Calculated properties

r2SCAN+rVV10 predicts that the band of the Si-O stretch of OH bonded to Hf and Si (one mode per cell) at the reacting site after the step O-H* + (O)2Hf(NEtMe)2* → (O)3Hf(NEtMe)* + HNEtMe (earlier: Hf(NEtMe)4 binds at O-H and loses NEtMe as HNEtMe, then the grafted group loses NEtMe as HNEtMe to another O-H) on amorphous SiO2 with 4.1 OH/nm² (1.5 nm² cell) (remark: not checked against measurements; one small patch, and a learned potential made the glass; the product may have lower forms) has an infrared intensity (per cell, field normal to the surface) of 4.4 km/mol.
r2SCAN predicts that a Ga atom (bonded to 4 O; 2.83 Å from the defect) at an O vacancy (charge 0; the missing O was bonded to 2 Ga and 1 Zn; nearest metals Zn at 1.6 Å, Ga at 1.7 Å, Ga at 2.3 Å, Ga at 2.8 Å and Zn at 3.7 Å) in In-Ga-Zn oxide (amorphous, 1:2:1 metal atomic ratio) (remark: such values missed their lab check; a learned potential made the glass; the sign means little, as η is near 1) has a quadrupole coupling C_Q of ⁷¹Ga of 21.1 MHz and a field-gradient asymmetry η of 0.91.
HSE06 predicts that a Ni-on-Ti substitution in tetragonal O3SrTi (I4/mcm) (charge -1, spin 1/2, about C1 symmetry, nucleus: Ti with 6 O at 1.84 to 2.04 Å, 3.88 Å from the atom with the most spin, mean of 2 alike) (remark: some of the distortion may be the host's own) has a net spin on the atom (in its Voronoi cell) of 0.015 electrons, a net s spin on the atom (in its PAW sphere) of 0.002 electrons, a net p spin on the atom (in its PAW sphere) of 0.003 electrons and a net d spin on the atom (in its PAW sphere) of 0.015 electrons.
r2SCAN+rVV10 predicts that a shorted Mo(110)/w-Al0.67Sc0.33N(0001)/W(110) stack, listed bottom/film/top (8 cation planes thick, ordered alloy with zigzag chains of the rarer cation, bcc Mo and bcc W strained to fit the film, abrupt single-domain model, at the top electrode) (remark: this method missed its lab check; includes any change in the interface's bonding) has a change in the electron barrier on polarization switching (pointing away from the electrode minus toward it) of -0.55 eV and an effective screening length of -0.022 Å.
RPBE-D3//r2SCAN+rVV10 gives hexafluoroacetylacetone (enol) adsorbed on Ge(100)-(2×1), with one OH and one H on each dimer, and every OH on the same side of the row (coverage 0.78 per nm², reacted: C5H3O3F6 (with OH from the surface, on Ge)) (remark: not checked against measurements; other products may be lower) a reactive adsorption energy from the gas (negative if exothermic) of -0.39 eV.
PBEsol (partly with r2SCAN force constants) + T-matrix and Boltzmann transport predicts that interstitial Mg in zinc-blende AlSb (charge +2, no free-carrier scattering) (remark: the same calculation in r2SCAN missed its lab check on dopants that give free carriers; the defect's scattering is probably a little low) has a threshold defect concentration (lowering the lattice thermal conductivity at 300 K by 10%) of 2.1e+19 cm⁻³ and a threshold defect concentration (lowering the lattice thermal conductivity at 300 K by 50%) of 3.5e+20 cm⁻³.
RPBE//r2SCAN+rVV10 predicts that the etch step (*N)2(*NH)SiF + HF(g) → (*N)2SiF2···*NH2 (HF adding across the Si-N back bond (to *NH)) on β-Si3N4(0001) surface with 6.0 NH2 and 6.0 NH groups per nm² (1.50 nm² cell) (remark: not checked against measurements) has an adsorption energy before reaction (negative if bound) of -0.40 eV, a reaction energy (from the separated reactants to the product) of 0.76 eV and a reaction energy (from the separated reactants to the product, at the best site found) of 0.65 eV.
r2SCAN predicts that interstitial Br in MoN (Pnma) (another low site, Br takes a site of N and pushes that atom out, Br next to 6 Mo and 9 N, host N displaced off the lattice sites, 0.12 Å from the nearest ideal N site) has a Bader charge of Br of -0.63 e and a Bader volume of Br of 15.0 Å³.
LAK on r2SCAN geometries predicts that an O atom (neighbours Ga at 1.92 Å (which has 4 O), In at 2.23 Å (6 O), In at 2.27 Å (5 O), In at 2.40 Å (6 O); 2.77 Å from the defect) at an O vacancy holding one H (charge +1; as H on metal; the missing O was bonded to 1 In and 2 Ga; nearest metals Ga at 1.9 Å, Ga at 2.5 Å, In at 2.6 Å, In at 2.9 Å and Ga at 3.6 Å) in amorphous In-Ga-O with In:Ga = 2:1 (remark: such values missed their lab check; a learned potential made the glass; the sign means little, as η is near 1) has a quadrupole coupling C_Q of ¹⁷O of -2.91 MHz and a field-gradient asymmetry η of 0.87.
rev-vdW-DF2 predicts that the reaction CF3CO* → CCF3* + O* on Rh(100) has a O-C distance in the transition state (breaking bond) of 2.08 Å, a magnitude of the transition state's imaginary frequency (rigid slab) of 334 cm-1, a net Bader charge on the adsorbate in the transition state of -0.93 e and a zero-point correction to the forward barrier of -0.05 eV.
PBE0-D3(BJ) on r2SCAN+rVV10 geometries gives the reaction Si-O + H2 → Si-H + H-O of one molecule with one Si-O bond in a-MgSiO3 (lowest found in a search over such bonds) (remark: the same calculation in r2SCAN+rVV10 missed its lab check on reaction energies; a learned potential made the glass; the search is unsure in glasses with a metal) a reaction energy (from the free gas and the empty glass, negative if favourable) of 0.28 eV.
HSE06 ΔSCF on r2SCAN+rVV10 geometries predicts that a Cl atom (in Cl3Si; bonded to Si; Cl-Si 2.21 Å) of the adsorbed product of the step N-H* + SiCl4 → N-SiCl3* + HCl on (10-10) surface of AlN with one NH2 group bound to each outermost aluminum atom and one hydrogen atom to each outermost nitrogen atom (coverage 1.08 per nm²) (remark: not checked against measurements; the product may have lower forms) has a core-level Cl 2p3/2 binding-energy shift (relative to Cl bonded to Si in gaseous SiCl4) of -4.64 eV.
RPBE on r2SCAN geometries predicts that solute Os atoms in NiSi (Pnma) (rich limits set by the pure elements or spontaneous vacancies, ignoring other compounds) (remark: the same calculation in r2SCAN missed its lab check) has an equilibrium activation energy of diffusion by Ni vacancies, from its most stable site (Ni-rich) of 4.72 eV and an equilibrium activation energy of diffusion by Ni vacancies, from its most stable site (Si-rich) of 3.79 eV.
transition-state theory with Eckart tunneling on PBE0-D3(BJ)//ωB97X-D3(BJ) gives the gas-phase ligand-exchange reaction NbH2F3 + SiH4 → NbH3F2 + SiH3F (remark: not checked against measurements) a log10 of the rate constant in cm³ molecule⁻¹ s⁻¹ (100 °C, high-pressure limit) of -18.6, a log10 of the rate constant in cm³ molecule⁻¹ s⁻¹ (200 °C, high-pressure limit) of -17.4, a log10 of the rate constant in cm³ molecule⁻¹ s⁻¹ (300 °C, high-pressure limit) of -16.7 and a log10 of the rate constant in cm³ molecule⁻¹ s⁻¹ (400 °C, high-pressure limit) of -16.1.
RPBE on rescaled r2SCAN geometries gives a free-standing 0.69 nm thick (100) film of NbAs (I41md) (4 atomic layers, with 2.4 O atoms/nm² adsorbed in an ordered layer on the top face, 300 K, current along [001]) (remark: not checked against measurements; a slightly lower magnetic state may exist) a ballistic conductance per width (Fermi level shifted by -0.2 eV) of 1.12 G₀/nm, a ballistic conductance per width (Fermi level shifted by -0.1 eV) of 0.986 G₀/nm, a ballistic conductance per width (Fermi level shifted by +0.1 eV) of 1.37 G₀/nm and a ballistic conductance per width (Fermi level shifted by +0.2 eV) of 1.77 G₀/nm.
rev-vdW-DF2 predicts that Cu(dmap)2 adsorbed on Al-terminated θ-CuAl2(001) precovered with 3.8 CH3 per nm² (1.83 nm² cell, dmap: 1-dimethylamino-2-propoxide) (remark: this method missed its lab check on clean surfaces; the surface itself rearranges; the layer rearranges into a higher form than its reference, and a lower one may exist; a pose with a barely broken bond is lower; an adsorbed state may be short-lived; a bond is so stretched that an adsorbate may be little more than its pieces; the search may have missed a lower arrangement of the layer; the clean surface was searched harder than the layer) has a change in adsorption energy from the clean surface (positive if weaker) of 0.28 eV.
r2SCAN predicts that a Co-on-B substitution in c-BN (net spin 1 μB at charge +1 and 2 μB at charge 0) (remark: such values missed their lab check) has a relaxation energy (charge +1, from the geometry of charge 0) of 0.44 eV, a Huang Rhys factor (charge +1, from the geometry of charge 0) of 5.7, an effective phonon energy (charge +1, along the +1/0 configuration coordinate) of 60 meV, a relaxation energy (charge 0, from the geometry of charge +1) of 0.45 eV, a Huang Rhys factor (charge 0, from the geometry of charge +1) of 5.6 and an effective phonon energy (charge 0, along the +1/0 configuration coordinate) of 65 meV.
r2SCAN-D4/SMD//B3LYP-D4 gives Si–N bond cleavage by OH⁻ at SiF2-NH in the SiF2NH(SiH2NH)3 ring (silicon nitride cluster model) in aqueous solution (3 further explicit waters, etchant at 1 mol/L, associative path) (remark: this method missed its lab check) a Gibbs energy of the product complex relative to the separated reactants (25 °C) of -72.5 kJ/mol.
HSE06 predicts that substitutional W_Si near the interface of Si4O5N2 with an Si(001) substrate (1.4 Å into the amorphous Si4O5N2 from interface 2, at a site bonded to 1 N + 3 O) (remark: one site in one model) has a net spin moment (charge state 0) of 0.00 μB, a length of the W atom's shortest bond, to O (charge state 0) of 1.823 Å and an intrinsic atomic orbital (IAO) charge of the W atom (charge state 0) of 1.39 e.
LAK on r2SCAN geometries gives a Zn atom (bonded to 4 O; 2.55 Å from the defect) at interstitial H (charge +1; as a hydroxyl; nearest metals Zn at 2.3 Å, Zn at 2.4 Å, Ga at 2.5 Å, Zn at 2.5 Å and Zn at 2.5 Å) in amorphous Ga-Zn oxide (Ga:Zn = 1:2) (remark: such values missed their lab check; a learned potential made the glass; the sign means little, as η is near 1) a quadrupole coupling C_Q of ⁶⁷Zn of 15.7 MHz.
HSE06 on r2SCAN geometries gives In-on-P substitution in the In core of the 90° partial dislocation (Shockley type) in InP (F-43m) (Burgers vector 1/6⟨112⟩, line along ⟨110⟩, glide plane (111), core structure: glide set, with the double-period reconstruction, one defect per 16.7 Å of line) (remark: the same calculation in r2SCAN missed its lab check in Si) a binding energy to the dislocation (positive if they attract, Fermi level 0.82 eV above the valence band) of 1.98 eV and a binding energy to the dislocation (positive if they attract, Fermi level 1.35 eV above the valence band) of 1.55 eV.
HSE06 predicts that a Zn-on-Si substitution in zinc-blende GeSi (an ordered alloy, charge -1, spin 1/2, about Cs symmetry, nucleus: Si with 4 Ge at 2.40 to 2.41 Å, 6.05 Å from the atom with the most spin, mean of 2 alike) (remark: probably depends on the cell's size; the isotropic part lacks core polarization) has a principal ²⁹Si hyperfine value (smallest in size) of -5.46 MHz, a principal ²⁹Si hyperfine value (middle in size) of -5.79 MHz and a principal ²⁹Si hyperfine value (largest in size) of -18.5 MHz.
HSE06 gives a vacancy of As in zinc-blende AlAs (F-43m) (net spin 0 μB at charge +1 and 1 μB at charge 0) (remark: one charge is never the lowest (negative U); such values missed their lab check) a relaxation energy (charge +1, from the geometry of charge 0) of 0.60 eV, a Huang Rhys factor (charge +1, from the geometry of charge 0) of 41, an effective phonon energy (charge +1, along the +1/0 configuration coordinate) of 14 meV, a relaxation energy (charge 0, from the geometry of charge +1) of 0.50 eV, a Huang Rhys factor (charge 0, from the geometry of charge +1) of 34 and an effective phonon energy (charge 0, along the +1/0 configuration coordinate) of 14 meV.
HSE06 ΔSCF predicts that an added F atom (bonded to 1 Ge at 1.73 Å; 0.7 Å into the amorphous GeO2 from the interface) at a Ge dangling bond (backed by two Ge and one O) with added F (charge 0; 0.1 Å into the Ge from the interface) in a stack of (001)Ge/GeO2 structure (remark: atoms' shifts narrowly missed their lab check; one small model of the interface) has a core-level F 1s binding energy (from the valence band maximum of Ge, calibrated to one measured line) of 683.91 eV.
r2SCAN+rVV10 gives polar orthorhombic (Pca21) HfO2 with Mg on 6.25% of the cation sites and compensating vacancies on 3.12% of the O sites ((111) film at 0% biaxial strain, one quasi-random Hf30Mg2O62 cell, uniform polarization reversal with oxygen crossing the cation planes, through Pbcm) (remark: this method missed its lab check; real films switch at far lower fields) an intrinsic coercive field from the path's steepest slope (forward) of 21.8 MV/cm and an intrinsic coercive field from the path's steepest slope (backward) of 17.7 MV/cm.
r2SCAN gives an O atom (bonded to 3 Ga; 2.68 Å from the defect) at interstitial H (charge -1; as a hydroxyl; nearest metals Ga at 2.5 Å, Zn at 2.5 Å, Ga at 2.5 Å, Ga at 2.7 Å and Ga at 2.8 Å) in amorphous Ga-Zn-O with Ga:Zn = 2:1 (remark: such values missed their lab check; a learned potential made the glass; metals trap two of the electrons) a quadrupole coupling C_Q of ¹⁷O of 5.90 MHz and a field-gradient asymmetry η of 0.24.
r2SCAN on HSE06 geometries gives a Ni-on-Zr substitution in monoclinic O2Zr (charge -1, spin 1/2, about C1 symmetry, nucleus: Zr with 7 O at 2.05 to 2.30 Å, 3.8 Å from the atom with the most spin) a net spin on the atom (in its Voronoi cell) of -0.001 electrons.
rev-vdW-DF2 predicts that the reaction Si3H8* → SiH3SiH2* + SiH3* on Si-terminated MnP-type RhSi(011) (axes b < a < c) precovered with 12.6 Si per nm² (1.58 nm² cell) (remark: not checked against measurements; the search may have missed a lower arrangement of the layer) has a reaction energy (each species adsorbed separately) of -0.99 eV.
r2SCAN predicts that Cl at the Ir/TaN coincidence phase boundary, (111) plane of Ir against the N-terminated (0001) plane of WC-type TaN (one solute atom per 1.02 nm², matched at 16:13 surface cells, rotated by 13.9°, TaN strained by 2.7% and 2.7%) (remark: this method missed its lab check; an idealized interface, with no sites tried inside the TaN; the fracture surfaces are metastable; the host has moments that may be an artifact) has a Rice-Wang change in the work of separation per solute atom (negative if embrittling) (solute on the Ir fracture surface) of -2.69 eV and a change in the work of separation per area (solute on the Ir fracture surface) of -0.42 J/m².
r2SCAN with HSE06 band edges predicts that Er on Be's site in wurtzite BeO (P63mc) (remark: the host's gap may be too narrow; this method missed its lab check; 4f levels left out) has a transition level above valence band (0/-1) of 8.27 eV and a transition level below conduction band (0/-1) of 1.29 eV.
r2SCAN on HSE06 geometries gives interstitial Ag in monoclinic HfO2 (P21/c) (charge 0, spin 1/2, about C1 symmetry) (remark: this charge is never the stable one) a net spin on all the Ag atoms of 0.21 electrons, a net spin on all the Hf atoms of 0.39 electrons and a net spin on all the O atoms of 0.40 electrons.
transition-state theory on rev-vdW-DF2//r2SCAN+rVV10 gives the reaction Sb(CH3)3(g) → Sb(CH3)2* + CH3* (dissociative adsorption) at two atoms of one trimer (bare As and bare As) on bare (111)B face of InAs reconstructed with 2×2 periodicity (1.92 nm² cell) (remark: r2SCAN+rVV10 missed its lab check on barriers) a log10 of the rate of crossing the barrier in s⁻¹ (from the gas at 1 Torr, per free site, 400 °C) of -11.5, a log10 of the rate of crossing the barrier in s⁻¹ (from the gas at 1 Torr, per free site, 550 °C) of -8.6, a log10 of the rate of crossing the barrier in s⁻¹ (from the gas at 1 Torr, per free site, 700 °C) of -6.6, a log10 of the rate constant of crossing the barrier in s⁻¹ (from the adsorbed state, 400 °C) of -3.4, a log10 of the rate constant of crossing the barrier in s⁻¹ (from the adsorbed state, 550 °C) of 0.0 and a log10 of the rate constant of crossing the barrier in s⁻¹ (from the adsorbed state, 700 °C) of 2.3.